First-principles data

compound; space group; case; method; remark; result
wet chemical oxidation of the Ge-Si bond in SiGe (cluster model GeH(GeH3)(SiH3)-SiH3) by HO2⁻ in water; -; 3 additional explicit water molecules, 1 M etchant, stepwise oxidation; ωB97M-V/SMD//B3LYP-D4; "this method missed its lab check; no saddle was found, so a constrained structure stands in for it"; Gibbs free energy of TS2 (Ge–Si bond cleavage) relative to the separated reactants at 25 °C 12.7 kJ mol⁻¹
hydroxyl-covered α-Al2O3(0001) surface bearing 15.3 bridging OH groups nm⁻²; -; "reaction O-H* + O-SiH2I* → (O)2SiH2* + HI (later ligand exchange; following O-H* + SiH2I2 → O-SiH2I* + HI; the grafted Si is bonded to one O of the surface), surface cell area 1.37 nm²"; rev-vdW-DF2//r2SCAN+rVV10; "not checked against measurements; other bonds change too"; energy change of reaction, final state = separated products 0.86 eV
tungstenite (tungsten disulphide); P6_3/mmc; Al_W defect, μ_i = μ_i(pure element) for every species; HSE06; "a lower state may be missing; a hybrid suits this metal reservoir poorly; not checked against measurements"; "formation energy for E_F in the middle of the band gap 2.71 eV; lowest-formation-energy charge state at midgap -1 e; defect formation energy at the valence band maximum (q = 0) 3.18 eV; defect formation energy at the valence band maximum (q = -1) 3.51 eV"
the gas-phase dissociative ionization e⁻ + GaH2(NH2) → GaH(NH2)⁺ + H + 2 e⁻; -; -; PBE0-D3(BJ)//ωB97X-D3(BJ); not checked against measurements; thermochemical onset at 0 K 10.15 eV
the gas-phase dissociation ScCl3(OMe2)⁺ → ScCl2(OMe2) + Cl⁺; -; -; ωB97M-V//ωB97X-D3(BJ); not checked against measurements; ΔE_diss(0 K) 8.19 eV
GaN(11-20) (clean surface); -; "reaction AlCl3(g) → AlCl2* + Cl* (dissociative adsorption; AlCl2 goes to the N atom and Cl to the Ga atom) at two bonded surface atoms (bare Ga and bare N), 1.14 nm² surface cell"; r2SCAN+rVV10; so low a frequency is only rough; TS imaginary frequency (lower bound) 99 cm⁻¹
unimolecular decomposition of TiF(NH3)(g) to Ti(NH3)(g) and F(g); -; -; PBE0-D3(BJ)//ωB97X-D3(BJ); "not checked against measurements; a ground state's spin is unsure"; bond dissociation energy (BDE) at 0 K 6.24 eV
Sb_N in free-standing monolayer h-BN; -; -; r2SCAN+rVV10; such values missed their lab check; "(+1/0) donor level above the valence band -0.39 eV; (+1/0) charge transition level relative to the vacuum level -6.43 eV; acceptor ionization energy (0/-1) 4.87 eV; (0/-1) charge transition level relative to the vacuum level -1.17 eV"
3C-carborundum; -; W_Si defect, ground-state structure at each charge state q; r2SCAN; not checked against measurements; "V_rel (q = 0) 8.0 Å^3; formation energy sensitivity to equibiaxial tensile strain in the (001) plane for the defect with charge 0, ∂E_form/∂ε -153 meV/%; strain coefficient of the formation energy for uniaxial stress along [110], tension positive, charge state q = 0 -81 meV/%"
polar orthorhombic (Pca21) ZrO2 with Ca on 3.12% of the cation sites, compensating vacancies on 1.56% of the O sites and uncompensated vacancies on 3.12% of the O sites; -; stress-free, one quasi-random Zr31CaO61 cell, single domain, axis 1 the long one and 3 along the polarization as counted from fluorite; PBEsol; not checked against measurements; "stiffness matrix element C11 339 GPa; stiffness matrix element C22 347 GPa; stiffness matrix element C33 337 GPa; stiffness matrix element C23 121 GPa; stiffness matrix element C13 115 GPa; stiffness matrix element C12 142 GPa"
an isolated pair of neutral Kr and Rb atoms; -; lowest electronic state found, classical scattering by the repulsive part of the potential, Kr striking Rb at rest, by laboratory energy; scalar-relativistic r2SCAN; not checked against measurements; "nuclear contribution to the stopping cross section at 198 eV 524 eV Å²; nuclear contribution to the stopping cross section at 594 eV 897 eV Å²; nuclear contribution to the stopping cross section at 1980 eV 1510 eV Å²; nuclear contribution to the stopping cross section at 5941 eV 2380 eV Å²"
clean W(110); -; "reaction Hf(NMe2)4 → C8H23HfN4* + H* (by C-H scission; Hf(NMe2)4 = tetrakis(dimethylamido)hafnium) at a full inhibitor layer of 3-hexyne (bound by hexyne → C6H9* + ½ H2; 3.4 per nm²), 1.48 nm² surface unit cell"; rev-vdW-DF2//r2SCAN+rVV10; "not checked against measurements; a product has no bond to the surface, and might desorb"; E(adsorbed products) − E(separated reactants) 0.27 eV
pair of neutral S and Sr atoms in vacuum; -; lowest electronic state found, interaction energy divided by the bare nuclear Coulomb repulsion; scalar-relativistic r2SCAN; not checked against measurements; "screening function φ(0.2 Å) 0.255; screening function φ(0.25 Å) 0.195; screening function φ(0.3 Å) 0.153; screening function φ(0.35 Å) 0.123; screening function φ(0.4 Å) 0.102; screening function φ(0.45 Å) 0.0839"
a-SiO2 slab with 4.1 surface OH per nm²; -; "reaction O-H* + MoF6 → O-MoF5* + HF at a full inhibitor layer of ethanol (bound by EtOH + OH* → C2H5O* + H2O; 3.4 per nm²), less one molecule per cell,, 1.45 nm² supercell, gas pressure 10 Pa"; transition-state theory on HSE06-D3(BJ)//r2SCAN+rVV10; "not checked against measurements; one patch of a glass that a learned potential made; the slab has a lower form; with estimated vibrations"; "Arrhenius activation energy of the reaction from the adsorbed state at 400 °C 0.60 eV; log10(k/s⁻¹) from the adsorbed state at 400 °C 6.0; log k_b (base 10, backward reaction, s⁻¹) at 400 °C 11.9; log10 of the reaction probability per surface collision at 400 °C -7.6"
amorphous In-Ga-Zn oxide (In:Ga:Zn = 1:1:2); -; Ga atom (bonded to 4 O at 1.78 to 1.90 Å), defect-free, quenched sample 1; HSE06 on r2SCAN geometries; "such values missed their lab check; a learned potential made the glass"; gallium-71 quadrupolar coupling C_Q -23.8 MHz
gaseous di-sec-butylamine (HNsBu2); -; "C atom (bonded to 3 H and C; the highest in binding energy of 3 such), isolated-molecule calculation"; r2SCAN on r2SCAN+rVV10 geometries; -; "Bader effective charge of carbon in the ground state 0.02 e; net Bader charge of the core-ionized carbon atom, core-hole charge included -1.10 e"
non-crystalline InGaZnO4 formed by cooling at 270 kelvin per picosecond; -; O atom (bonded to 2 Ga and 1 Zn at 1.84 to 2.08 Å), non-defective cell, melt-quench realization 6; r2SCAN; "such values missed their lab check; a learned potential made the glass; the sign means little, as η is near 1"; "¹⁷O NMR quadrupolar coupling parameter C_Q -3.94 MHz; η (EFG) 0.98"
gas-phase ion-pair formation e⁻ + Mo(EtCp) → Mo⁺ + EtCp⁻ + e⁻; -; -; PBE0-D3(BJ)//ωB97X-D3(BJ); not checked against measurements; thermochemical onset at 0 K 7.69 eV
O vacancy in the near-interface region of SiO2 on polar-face GaN; -; 4.8 Å inside the a-SiO2 layer, measured from interface 2 with the N-face (000-1) of GaN, site bonded to 2 Si atoms; TASK; "one site in one model; a metastable level in HSE06; the same calculation in HSE06 missed its lab check"; thermodynamic charge-state transition energy (+1/0) from the valence band top of GaN 0.67 eV
amorphous HfO2 surface with OH at an areal density of 6.7 nm⁻²; -; "C atom (bonded to H and 2 C; one of 3 alike) of intact adsorbed pyridine, coverage 0.84 × 10¹⁴ cm⁻²"; r2SCAN+rVV10; one small patch, and a learned potential made the glass; "length of the C–H bond 1.08 Å; interatomic distance between bonded C atoms 1.39 Å; vertical offset Δz from the highest non-H atom of the pre-adsorption surface -0.4 Å"
Si-H bond cleavage in Si(GeH3)(OH)2-H (a cluster model of SiGe) by F⁻ in aqueous solution; -; 3 extra explicit H2O, [etchant] = 1 M, associative pathway; r2SCAN-D4/SMD//B3LYP-D4; this method missed its lab check; "Gibbs energy of activation at 25 °C taken as the largest increase from the reactants or any preceding minimum 54.6 kJ mol⁻¹; log10 of the Eyring rate constant per bond (s⁻¹) at 25 °C and 1 M etchant 3.2"
bare Cu(111); -; "reaction Ru(tmm)(CO)3 → Ru(CO)3* + tmm* (Ru(tmm)(CO)3 = tricarbonyl(trimethylenemethane)ruthenium) at a full inhibitor layer of aniline (bound by aniline → C6H6N* + ½ H2; 5.4 per nm²), less one molecule per cell,, 1.48 nm² cell"; r2SCAN+rVV10; not checked against measurements; E(adsorbed products) − E(separated reactants) 1.27 eV
a-InGaZnO (In:Ga:Zn = 1:4:1); -; "In atom (bonded to 6 O; 3.79 Å from the defect) at interstitial H (charge -1; as H on metal; nearest metals In at 1.9 Å, In at 2.0 Å, Zn at 2.8 Å, In at 2.9 Å and Ga at 3.2 Å)"; r2SCAN; "not checked against measurements; a learned potential made the glass; usually not the lowest form at this charge; without the cell's charged background, about 0.2 eV higher per unit of positive charge; with the core hole its sign may differ"; "In 1s binding energy shift in the initial-state approximation, relative to the In mean in the pristine film -0.39 eV; In 1s binding energy shift without final-state effects, relative to the same atom in the absence of the defect -0.10 eV"
[B(OH)4]⁻ + C2H5NO2 = [B(C2H4NO2)(OH)3]⁻ + H2O (aqueous); -; ligand, in any protonation state: glycinate; DLPNO-CCSD(T)/CBS//B3LYP-D4 plus ωB97M-V/SMD solvation with no outer waters; not checked against measurements, and ωB97M-V/SMD's mean absolute error on binding constants is 8.1 log units; log10(K_eq) at T = 25 °C 0.8